cubic YCu₂Er (space group Fm3̄m)
functional: PBEsol
net magnetic moment μ: 0.64 Bohr magnetons per atom

cubic tetrairon nitride (space group Pm3̄m)
functional: revPBE
net magnetic moment μ: 1.75 Bohr magnetons per atom
lab value: saturation moment per atom = 1.77 μB

monoclinic FeCo₅ (space group Cm), +3.6% shear, axes [001] and [010]
functional: PBEsol
net magnetic moment μ: 1.70 Bohr magnetons per atom

tetragonal Li₂MnN₂O₈ (space group P4bm)
functional: PBE+U
net magnetic moment μ: 0.23 Bohr magnetons per atom

CoCuIn2 (space group P-6m2), at 3 GPa
functional: revPBE
net magnetic moment μ: 0.22 Bohr magnetons per atom

hexagonal MnMoCN (space group P6̄m2), +3.38% shear, axes [0001] and [11̄00]
functional: PBEsol
net magnetic moment μ: 0.43 Bohr magnetons per atom

monoclinic VPtTe₄ (space group P2/m)
functional: PBE
net magnetic moment μ: 0.27 Bohr magnetons per atom

ReSeTe (space group P-6m2)
functional: PBE
net magnetic moment μ: 0.08 Bohr magnetons per atom

Fe2Co3O5 (space group C2/m)
functional: PBE+U
net magnetic moment μ: 1.70 Bohr magnetons per atom

orthorhombic AgCuMn₂P₂ (space group Pmm2)
functional: PBEsol
net magnetic moment μ: 0.00 Bohr magnetons per atom

hexagonal LaFe₃Si₂ (space group P6/mmm), biaxial ε_∥ = -2.4%, (0001) plane
functional: rSCAN
net magnetic moment μ: 0.00 Bohr magnetons per atom

trigonal Pd₃Fe₂Ge₄O₁₄ (space group P321)
functional: PBE+U
net magnetic moment μ: 0.17 Bohr magnetons per atom